DFT results

HSE06 gives the Nb-Cu compound Nb3Cu (Pm-3n, no. 223) a formation energy from the elements of 0.12 eV per atom.

PET-OMAD-S (machine-learned potential) gives In2Ga2BSb5 (R3m) a formation energy from the elements of 0.14 eV per atom.

MACE-MPA-0 (machine-learned potential) gives In8N3As4Sb (P3m1) a formation energy from the elements of 0.08 eV per atom.

SevenNet-l3i5 (machine-learned potential) predicts that the lead tin oxide Pb2Sn3O8 (C2/m, no. 12) has a formation energy from the elements of -1.49 eV per atom.

LDA predicts that AgSnGe2Te4 (P2/m, no. 10) (remark: doubtful: it includes the strain energy of another functional's geometry) has a formation energy from the elements of -0.08 eV per atom.

LDA gives the tin lead silicide SnPb2Si13 (P-42m, no. 111) (remark: doubtful: it includes the strain energy of another functional's geometry) a formation energy from the elements of 0.19 eV per atom.

SevenNet-l3i5 (machine-learned potential) predicts that Pb4SbBr5 (C2/m) has a formation energy from the elements of -0.77 eV per atom.

MACE-MPA-0 (machine-learned potential) gives Mg2SiS4 (P-3m1, no. 164) a formation energy from the elements of -1.11 eV per atom.

revTPSS predicts that NbWMn2 (Fm-3m) has a formation energy from the elements of -0.04 eV per atom.

r²SCAN predicts that the Mo-Co-Cu compound Mo3Co3Cu (R3m, no. 160) (remark: doubtful) has a formation energy from the elements of 0.33 eV per atom.

LAK gives the hafnium gallium sulfide Hf4GaS8 (F-43m, no. 216) (remark: doubtful: it includes the strain energy of another functional's geometry) a formation energy from the elements of -1.61 eV per atom.

LDA predicts that SnIn2GeP4 (Fmm2, no. 42) (remark: doubtful: it includes the strain energy of another functional's geometry) has a formation energy from the elements of -0.01 eV per atom.